Computed values

- Ba2SrCaO4 (P4/mmm): HSE06 hybrid DFT calculated bandgap energy 3.55 eV